DFT results

- HfGe2TiO8 in Cmmm: DFT-PBE calculated widest gap near the Fermi level 1.405 eV, calculated gap between filled and empty levels 1.405 eV
- YAl2N3 in P-3m1, neutral Y vacancy, 24-atom cell, from the pure elements: DFT-PBE formation energy 6.13 eV
- Ba2CaHfZr2O9 in Amm2: DFT (r2SCAN) (remark: doubtful: it includes the strain energy of another functional's geometry) formation energy -3.60 eV per atom
- CrB-type ZrSi (010), slab thickness = 19.8 Å: DFT (LDA) (remark: doubtful: it includes the strain energy of another functional's geometry) surface energy 2.39 J/m²
- gamma-CuBr (110) in F-43m, slab thickness = 6.1 Å: DFT-PBE electron affinity 4.04 eV
- Ga2Te3 (11-20) in R-3m, slab thickness = 4.1 Å: PET-OMAD-S (machine-learned potential) surface energy 0.11 J/m²
- RuIr6 (100) in C2/m, slab thickness = 8.5 Å: DFT-PBE density of states within about 0.2 eV of the Fermi level 1.205 states/eV per atom
- SnPtSSe3 in P3m1, neutral sulfur self-interstitial, 24-atom cell, μi = μi(pure element): DFT (r2SCAN) (remark: doubtful: it includes the strain energy of another functional's geometry) formation energy 2.16 eV
- TiNbCo4 in F-43m, molybdenum substituting for niobium, site fraction 1/4: PBE+D2 (remark: doubtful) net spin moment of the cell 6.395 μB
- ordered MoSe0.5Te1.5 in Pmn21, atomically thin sheet, 1-layer slab: r2SCAN+rVV10 (remark: doubtful) electron affinity 3.72 eV
- tetragonal AgGaS2 (110), slab thickness = 8.0 Å: PBE+D3(BJ) electron affinity 4.17 eV
- ordered In0.6Ga0.4As in I-4m2: DFT-PBE volume 27.2 Å³ per atom
- Fe3Co2 in Fmmm, (010) surface, 4.0 Å film: DFT-PBEsol (remark: doubtful) surface energy 2.13 J/m²
- Au2Ag7Sn3 in Amm2: PET-MAD-S 1.6 (machine-learned potential) volume 19.5 Å³ per atom
- ordered HfS1.5Se0.5 in Cm: MACE-MPA-0+D3(BJ) (machine-learned potential) (remark: without LO-TO splitting) highest zone-center phonon frequency 323 cm⁻¹
- Mg2Bi3SbO12 in Cmm2: DFT (r2SCAN) volume 12.3 Å³ per atom